According to PBEsol+D3, PbCdAg₂S₂Se₂ (Fmm2, no. 42) (+3.6% shear strain between [100] and [010]) has a calculated electronic band gap of 0.00 eV.
According to DFT (r2SCAN), Hg₃LiPd₂Y₆ (I4mm, no. 107) has a ΔH_f of -0.62 eV/atom.
According to PET-OMAD-S (machine-learned potential), W₄Ta (R-3m, no. 166) (-1% biaxial strain in the (11-20) plane) has a lowest Γ-point phonon frequency excluding acoustic modes (imaginary reported as negative) of 152.3 cm⁻¹.
According to hybrid DFT (HSE06), CoTa (Pm-3m, no. 221) (remark: not the ground state) has a magnetization M of 0.97 μ_B/atom.
According to DFT (PBEsol), AlIrHfMg (F-43m, no. 216) has a hole conductivity effective mass (directional harmonic mean) of 0.624 mₑ, a Voigt–Reuss–Hill shear modulus of 68.55 GPa, a Young's modulus (Voigt–Reuss–Hill average) of 179.6 GPa, a single-crystal elastic constant C11 of 200.2 GPa and a single-crystal elastic constant C12 of 135.8 GPa.
According to DFT (PBEsol), Al₂ScN₃ (I-4m2, no. 119) has a ΔH_f of -1.49 eV/atom.
According to DFT (r2SCAN), AlB2-type HfB₂ (P6/mmm, no. 191) (-3% uniaxial strain along [11-20]) has a strain averaged over the two transverse directions of 0.475 %.
At the hybrid DFT (HSE06) level, AlPO3Se (P1) shows a calculated E_g (direct) of 4.982 eV.
According to HISS, Zr4RuCu (Cmmm) (+1% biaxial strain in the (100) plane) has a calculated electronic band gap of 0.00 eV.
At the DFT (r2SCAN) level, SnCdSSe (P-6m2, no. 187) (remark: without LO-TO splitting) shows a highest optical phonon frequency at Γ of 229 cm⁻¹.
According to optPBE-vdW, WNb (Fd-3m, no. 227) (remark: without LO-TO splitting) has a highest optical phonon frequency at Γ of 244 cm⁻¹.
According to RPA@r2SCAN, AgBSiO4 (I-4) has a ΔH_f of -2.26 eV/atom.
According to DFT (r2SCAN), LuLaSi₂O₇ (C2, no. 5) (on the lattice of YLuSi2O7) has an average nearest-neighbor distance ⟨d_NN⟩ of 1.725 Å and a ⟨d⟩ from the La site to its 6 NNs of 2.395 Å.
According to DFT (r2SCAN), Mo₂YLaN₆ (Amm2, no. 38) (-0.75% biaxial strain in the (010) plane) (remark: doubtful) has an ε(0) of 25.6.
At the PET-OMat-S+D3(BJ) (machine-learned potential) level, AlGaSc₂N₄ (P4/mmm, no. 123) (-2.4% biaxial strain in the (001) plane) shows a volume per atom of 9.9 Å³/atom.
At the AM05 level, BeLiN (P6₃/mmc, no. 194) shows a calculated E_g (direct) of 3.895 eV.